First-principles data

At the CCSD(T)//ωB97X-D3(BJ) level, the gas-phase dissociative ionization e⁻ + Zr(NMe2)(OH)3 → Zr(NMe2)(OH)2⁺ + OH + 2 e⁻ (remark: not checked against measurements) shows a thermochemical threshold E$_{th}$(0 K) of 11.26 eV.
At the HISS level, substitutional Pd on the Sn site in tetragonal rutile SnO$_2$ (total magnetic moment 0 μB for q = 0 and 1 μB for q = -1) (remark: the carrier changes its orbital on the way; from an extrapolated curve; such barriers missed their lab check, and real ones can be far lower) shows a classical activation energy for electron capture at charge 0, from the CC diagram of 0.02 eV.
According to r2SCAN, a Zn atom (with a share of the trapped electrons; neighbours O at 1.94, 1.97 and 2.35 Å; nearest metal Ga at 2.39 Å; 3.24 Å from the defect) at an O vacancy holding one H (charge -1; as H on metal; the missing O was bonded to 1 In and 3 Zn; nearest metals Zn at 2.0 Å, Zn at 2.2 Å, In at 2.2 Å, Zn at 2.4 Å and Zn at 3.2 Å) in amorphous oxide with a metal composition of In:Ga:Zn = 2:1:3 (remark: a learned potential made the glass; it may ionize in a larger cell; metals trap two of the electrons, and in HSE06 such forms are almost never as stable as charge +1) has a Δn$_s$ in the atomic sphere relative to the same atom without the defect of 0.12.
At the HSE06 level, the Li-Zr pair (Li$_{\mathrm{Ga}}$–Zr$_{\mathrm{Ga}}$) in monoclinic Ga$_2$O$_3$ (charge +1, spin 1, on the Ga site with 4 O at a mean 1.84 Å and the Ga site with 6 O at a mean 2.00 Å, about C1 symmetry, nucleus: Ga with 6 O at 1.92 to 2.09 Å, 2.02 Å from the atom with the most spin) (remark: the isotropic part lacks core polarization) shows a Fermi contact term for ⁶⁹Ga of -32.0 MHz and a b(⁶⁹Ga) (axial hf term, A∥ = a + 2b) of -0.30 MHz.
At the LAK on r2SCAN geometries level, an In atom (bonded to 5 O at 2.07 to 2.22 Å) in In-Zn-O in the amorphous phase (In:Zn at. ratio 1:2) (quenched, defect-free, sample ID 6) (remark: such values missed their lab check, which had only other elements; a learned potential made the glass) shows a C_Q (e²qQ/h) of ¹¹⁵In of 369 MHz.
According to r2SCAN, C1 Si1 in F$\bar{4}$3m (stretched along [100] with all other stress components relaxed to a constant 2 GPa hydrostatic tension, stress and strain in excess of their hydrostatic values) has a ΔH at tensile strain ε = 15% of 262.5 meV/atom, a ΔH at tensile strain ε = 17.5% of 355.7 meV/atom, a ΔH at tensile strain ε = 20% of 461.2 meV/atom, a ΔH at tensile strain ε = 22.5% of 578.0 meV/atom, a ΔH at tensile strain ε = 25% of 704.9 meV/atom and a ΔH at tensile strain ε = 27.5% of 840.5 meV/atom.
According to rev-vdW-DF2 on r2SCAN+rVV10 geometries, Zn/1H-MoTe$_2$ free-standing monolayer with one Te2 double vacancy, both Te atoms of a column removed (one Zn atom) (remark: the same calculation in r2SCAN+rVV10 missed its lab check; at its deepest site the atom has taken the place of one Mo, which it pushed off) has a depth of the deepest binding site below the free-atom energy (positive if bound) of 0.51 eV and an energy of the most strongly bound site measured from the adatom state on the pristine sheet of -0.36 eV.
At the HSE06 level, the As-Se pair (As$_{\mathrm{Si}}$–Se$_{\mathrm{Si}}$) in c-Si (charge 0, spin 1/2, about C3v symmetry, nucleus: Si with 4 Si at 2.36 Å, 5.81 Å from the atom with the most spin, mean of 6 alike) (remark: probably depends on the cell's size) shows a net unpaired spin inside the atomic Voronoi polyhedron of 0.008 electrons, a l = 0 projected spin population in the atom's PAW sphere of 0.002 electrons and a p-orbital spin population in the atom's PAW sphere of 0.001 electrons.
According to harmonic transition-state theory on r2SCAN+rVV10//rev-vdW-DF2, the reaction AlH3(N(CH3)3)* → AlH3* + N(CH3)3* on Al/Sc-terminated Al3Sc(111) precovered with 2.5 (MeCp) per nm² (surface cell area 2.03 nm²) (remark: the same calculation in rev-vdW-DF2 missed its lab check on clean surfaces' barriers; the surface itself rearranges; the layer rearranges into a higher form than its reference, and a lower one may exist; it may split as it lands; may include a further rebuilding of the surface; may be too fast, as any rise to the separated fragments isn't counted) has a log10 of the rate constant of the forward reaction in s⁻¹ at 200 °C of 6.8, a log10 of the rate constant of the forward reaction in s⁻¹ at 300 °C of 7.7 and a log10 of the rate constant of the forward reaction in s⁻¹ at 400 °C of 8.4.
At the HSE06 level, Hf-site Zn near the a-HfO$_2$/a-InGa$_3$Zn$_2$O$_8$ interface (at a depth of 0.9 Å in amorphous HfO$_2$ from interface 2, 6-fold coordinated by O) (remark: one site in one model) shows a total spin magnetisation in charge state -1 of 1 μ_B, a shortest bond distance from the Zn atom, to a neighbouring O, charge state -1 of 1.911 Å, a q$_{IAO}$(Zn), charge state -1 of 1.54 e and a largest atomic Hirshfeld spin population, on O, charge state -1 of 0.53 μ_B.
According to harmonic transition-state theory on r2SCAN+rVV10//rev-vdW-DF2, SiH$_2$Cl$_2$(ad) → SiH$_2$Cl(ad) + Cl(ad) on RuSi(110) (CsCl prototype, Ru/Si-terminated) with TMM precoverage 2.1 nm⁻² (0.97 nm² cell, tmm: trimethylenemethane) (remark: the same calculation in rev-vdW-DF2 missed its lab check on clean surfaces' barriers; the barrier may be far too high, as the path may not begin at the reactant's lowest pose) has a log₁₀(k_−1/s⁻¹), reverse step, per site with θ = 1 for each reacting adsorbate, T = 300 °C of 1.6 and a log10(reaction probability per collision from the gas) at 300 °C, site blocking by the layer ignored of 0.0.
According to HSE06, an O vacancy with added N near the interface of amorphous Al2O3 on amorphous InGaZnO4 (1.4 Å into the amorphous Al2O3 from interface 2) (remark: one site in one model; a nearby site is lower; a lower state of another sort isn't counted; a lower structure may be missing; the passivant doesn't stay bonded at the defect; includes a wider rearrangement of the stack; an unsure charge correction; not checked against measurements) has a binding energy of N relative to a free N atom (positive if bound), Fermi level at the VBM of amorphous InGaZnO$_4$ of 7.19 eV and a binding energy of N relative to a free N atom (positive if bound), Fermi level at midgap of amorphous InGaZnO$_4$ of 3.26 eV.
According to CCSD(T) with a fixed core hole on r2SCAN+rVV10 geometries, an S atom (bonded to 4 F) of gaseous sulfur tetrafluoride (SF4) (single molecule in vacuum) has an E$_B$(S 2p3/2) − E$_B$(S 2p3/2 of S bonded to 2 H in gas-phase H$_2$S) of 7.31 eV.
According to r2SCAN+rVV10 on rescaled r2SCAN geometries, Cl trapped at a vacancy of Ti in TiB2 in P6/mmm (Cl next to 6 B and 2 Ti, including the vacancy's formation, Cl taken from Cl2 gas, removed Ti referred to the pure element) (remark: not checked against measurements) has a solution energy without ZPE correction of 10.33 eV and a ZPE-corrected solution energy (ZPE from r2SCAN) of 10.36 eV.
At the RPBE level, Th substituting for Ir at the Σ5 (210)[001] symmetric tilt grain boundary in fcc Ir (one Th atom per 0.17 nm² of boundary, pulled along its normal at 0 K with the lateral lattice held, 30-site bicrystal 3.9 Å across at its narrowest with boundaries 13 Å apart, strain counted from the clean bicrystal's length, tension positive) (remark: not fully relaxed) shows a normal stress at 24% strain of 13.1 GPa.
According to RPBE, Be diffusion in the fcc Rh matrix, away from grain boundaries (remark: the same calculation in r2SCAN missed its lab check) has an Arrhenius activation energy for diffusion, including any point-defect formation term of 2.78 eV.